At the r²SCAN level, a threefold-coordinated Ga atom with one dangling bond and three N neighbours, near the interface between Al₂O₃ and Al₀.₂₅Ga₀.₇₅N(0001) (0.9 Å into the Al0.25Ga0.75N from interface 1, the Ga face, (0001), of Al0.25Ga0.75N against Al2O3, total charge 0, reaction: Ga-H + H2O → Ga-OH + H2) (remark: one path at one site in one model; the products have a lower arrangement; not checked against measurements) shows an energy of the final configuration relative to an isolated uncharged passivated centre and one H₂O molecule in vacuum of 0.38 eV.
According to r2SCAN+rVV10, a Si dangling bond (backed by three Si, a model of the Pb1 centre) near the interface of Si(001)/Si₄O₅N₂ interface (1.0 Å into the Si from interface 2, total charge 0, reaction: Si-H + H2O → Si-OH + H2) (remark: one path at one site in one model; the bonds that change differ from those named; the products have a lower arrangement; not checked against measurements) has an energy of the final configuration relative to an isolated uncharged passivated centre and one H₂O molecule in vacuum of 0.13 eV.
At the r2SCAN+rVV10 level, a germanium dangling bond back-bonded to three germanium atoms near the interface of GeO₂ with Ge(001) (0.9 Å into the Ge from interface 1, total charge 0, reaction: Ge-H + H2O → Ge-OH + H2) (remark: one path at one site in one model; the products have a lower arrangement; not checked against measurements) shows an energy of the final configuration relative to an isolated uncharged passivated centre and one H₂O molecule in vacuum of 0.64 eV.
According to HSE, a Si dangling bond back-bonded to three Si atoms near the interface of a Si(001)/SiO₂/HfO₂ stack (0.6 Å into the Si from interface 4, the lower (001) face of Si against SiO2, total charge 0, reaction: Si-H + H2O → Si-OH + H2) (remark: one path at one site in one model; an end point may not be fully relaxed; the products have a lower arrangement; not checked against measurements) has an energy of the final configuration relative to an isolated uncharged passivated centre and one H₂O molecule in vacuum of 0.37 eV.